According to B3PW91, tetragonal GaAl4P4As in I-4 has a calculated widest gap near the Fermi level of 2.695 eV and a calculated gap between filled and empty levels of 2.695 eV.
At the DFT-HSE06 level, a selenium substitutional on sulfur in spinel TiS2 (3.12% Se doping) (remark: doubtful: the cell isn't fully relaxed) shows a calculated widest gap near the Fermi level of 0.240 eV and a calculated gap between filled and empty levels of 0.240 eV. Experiment gives undoped TiS2 (C6 (CdI2 type), P-3m1) an optical gap of 0.7 eV (298 K, near-stoichiometric, slightly Ti-rich).